[harmonic transition-state theory on optB88-vdW//rev-vdW-DF2] reaction Rh(acac)(cod)* → Rh(acac)* + cod* on Rh(111) precovered with 7.6 O per nm², 1.57 nm² cell, acac: acetylacetonate, cod: 1,5-cyclooctadiene (remark: the same calculation in rev-vdW-DF2 missed its lab check on clean surfaces' barriers; the layer rearranges into a higher form than its reference, and a lower one may exist; the layer has a lower arrangement that the search missed; the search may have missed a lower arrangement of the layer; only an estimate, as no saddle converged; may be too fast, as any rise to the separated fragments isn't counted): log10 kf(200 °C) in s⁻¹ = -0.3, log10 kf(300 °C) in s⁻¹ = 2.2, log10 kf(400 °C) in s⁻¹ = 3.9
[PBEsol on HSE06 geometries] 4H-carborundum, arsenic-fluorine pair (AsSi–FC), 4H polytype, charge +1, spin 1/2, on the hexagonal site of Si and the quasi-cubic site of C, about C1 symmetry, nucleus: Si with 4 C at 1.88 to 1.89 Å, 2.94 Å from the atom with the most spin: Voronoi atomic spin population ρ = 0.027 electrons
[r2SCAN ΔSCF on r2SCAN+rVV10 geometries] hydroxylated α-Al2O3(0001), with 15.3 bridging OH per nm², C atom (in a molecule with no bond to the surface; bonded to H, 2 C and Ru; one of 10 alike) of intact adsorbed RuCp2, coverage 0.73 per nm² (remark: its lab check passed, but had no case like this): BE(C 1s) relative to E_vac of the surface prior to adsorption (single-line experimental calibration) = 289.22 eV
[CCSD(T)//ωB97X-D3(BJ)] gas-phase ion-pair formation e⁻ + NiCp(OH) → NiCp⁺ + OH⁻ + e⁻ (remark: not checked against measurements): reaction threshold energy from thermochemistry at 0 K = 9.25 eV
[harmonic transition-state theory on rev-vdW-DF2] Al(CH3CH(CH2)CH3)* + H* → Al* + CH3CH(CH3)CH3* at the Al-terminated NiAl(100) surface (remark: this method missed its lab check on barriers): base-10 logarithm of the per-site forward rate constant in s⁻¹ at 200 °C and unit coverages = -6.6, base-10 logarithm of the per-site forward rate constant in s⁻¹ at 300 °C and unit coverages = -3.2, base-10 logarithm of the per-site forward rate constant in s⁻¹ at 400 °C and unit coverages = -0.8, log10 of the site-normalized backward rate constant in s⁻¹ at unit coverages, 300 °C = -0.7
[HSE06 ΔSCF on r2SCAN+rVV10 geometries] amorphous Ta2O5 with a surface OH density of 4.7 nm⁻², N atom (in C4H12N2Ti; bonded to 2 C and Ti; one of 2 alike) of the adsorbed product of the step O-H* + O-Ti(NMe2)3* → (O)2Ti(NMe2)2* + HNMe2 (earlier: Ti(NMe2)4 binds at O-H and loses NMe2 as HNMe2), surface concentration Γ = 0.79 nm⁻² (remark: its lab check passed, but had no case like this; one small patch, and a learned potential made the glass; the surface is metastable, as it has a lower form; the product may have lower forms): BE(N 1s) relative to E_vac of the surface prior to adsorption (single-line experimental calibration) = 402.38 eV
[PBEsol] isolated H adatom on Al(100) (remark: the same calculation in r2SCAN+rVV10 missed its lab check on barriers): activation energy for adatom hopping along the easiest direction = 0.209 eV
[r2SCAN] non-crystalline In–Ga–Zn oxide with [In]:[Ga]:[Zn] = 10:1:1, O atom (bonded to 3 In; 3.80 Å from the defect) at interstitial H (charge +1; as a hydroxyl; nearest metals Ga at 2.4 Å, In at 2.6 Å, In at 2.8 Å, In at 2.9 Å and Zn at 3.2 Å) (remark: such values missed their lab check; a learned potential made the glass; includes a lasting rearrangement of the glass): NQCC C_Q for ¹⁷O = 3.72 MHz, asymmetry parameter of the nuclear quadrupole interaction = 0.09
[HSE06] bixbyite diindium trioxide [Ia-3], nitrogen-zinc pair (NO–ZnIn), charge -1, spin 1/2, on the In site with 6 O at a mean 2.19 Å, about C1 symmetry, nucleus: O with 1 Zn at 2.07 Å and 3 In at 2.18 to 2.24 Å, 2.92 Å from the atom with the most spin: ¹⁷O A-tensor eigenvalue of smallest magnitude = -4.66 MHz, intermediate-magnitude principal value of the ¹⁷O hyperfine tensor = -5.32 MHz, ¹⁷O HFC principal value Aii (greatest in magnitude) = -19.4 MHz, core-polarization contribution to the ¹⁷O isotropic hyperfine coupling constant = 3.53 MHz
[r2SCAN] normal near-interface Si-Si bond with Cl introduced at the site in model 3 of the SiO2/Si(001) stack, 1.6 Å from interface 1 on the Si side (remark: one site in one model; shallow levels aren't counted; the passivant doesn't stay bonded at the defect; the defect moves or rebonds away from this site; its depth differs with its charge): thermodynamically stable charge state with the Fermi level at the Si valence band maximum = 0.00 e, equilibrium defect charge for the Fermi level at EC of Si = -1 e
[LAK on r2SCAN geometries] non-crystalline In–Ga–Zn oxide with [In]:[Ga]:[Zn] = 1:1:4, O atom (bonded to 1 In, 1 Ga and 1 Zn; 3.11 Å from the defect) at interstitial H (charge -1; as H on metal; nearest metals Zn at 1.6 Å, Zn at 1.7 Å, Ga at 3.0 Å, Ga at 3.1 Å and Zn at 3.6 Å) (remark: such values missed their lab check; a learned potential made the glass; usually not the lowest form at this charge): NQCC C_Q for ¹⁷O = 5.30 MHz
[r2SCAN] amorphous In-Ga mixed oxide with a molar In-to-Ga ratio of 1:1, Ga atom (bonded to 5 O; 3.98 Å from the defect) at an O vacancy holding one H (charge -1; as H on metal; the missing O was bonded to 2 In and 2 Ga; nearest metals Ga at 1.9 Å, In at 2.1 Å, In at 2.2 Å, Ga at 2.3 Å and Ga at 3.6 Å) (remark: not checked against measurements; a learned potential made the glass; metals trap two of the electrons, and in HSE06 such forms are almost never as stable as charge +1; without the cell's charged background, about 0.2 eV higher per unit of positive charge; with the core hole its sign may differ): initial-state contribution to the Ga 1s binding energy shift from the average over Ga atoms in the defect-free film = 0.15 eV, Ga 1s binding energy shift in the initial-state approximation, relative to the same atom without the defect = -0.11 eV
[harmonic transition-state theory on rev-vdW-DF2] reaction Ti(N(CH3)2)2Cl2* → Ti(N(CH3)2)Cl2* + N(CH3)2* on Si-terminated C54-TiSi2(111) precovered with 7.3 CH3 per nm², 1.36 nm² of surface per periodic cell (remark: this method missed its lab check on clean surfaces' barriers; the layer has a lower arrangement that the search missed; the surface itself rearranges; counts from the reactant's rearranged layer; the top may be too high, as its layer is in a higher form than the reactant's; may include a further rebuilding of the surface; a lower path, on which other bonds change too, may exist; may be too fast, as any rise to the separated fragments isn't counted): log10 of the reactive sticking coefficient at 300 °C, neglecting site blocking by the layer = -34.1
[rev-vdW-DF2] outward diffusion of O at the Si-terminated NbSi2(10-12) surface, 1.0 O atoms/nm², from its most stable site 2.15 to 4.3 Å deep to that up to 2.15 Å deep (remark: not checked against measurements; a lower route may have been missed; not the effective barrier, as the route passes a lower minimum that would trap the atom): ETS − EIS without zero-point energy = 0.65 eV
[r2SCAN+rVV10//rev-vdW-DF2] atomic Si adsorbed on Si-terminated Mo3Si(110) precovered with 14.8 Si per nm², 1.35 nm² of surface per periodic cell (remark: the same calculation in rev-vdW-DF2 missed its lab check on clean surfaces; the layer has a lower arrangement that the search missed): formation energy with SiH4(g) and H2(g) as reference states = 0.26 eV, change in adsorption energy relative to the clean surface (positive = weaker binding) = 0.77 eV
[optB88-vdW on rev-vdW-DF2 geometries] bare Au(111) surface, ordered monolayer of the phosphonic acid C11H25O3P (R-PO(OH)2 → RPO3H* + ½ H2, R = undecyl), 3.92 molecules/nm², 2 per cell (remark: not checked against measurements; noisy by about 0.05 eV; without the herringbone reconstruction): work function of the bare surface = 5.51 eV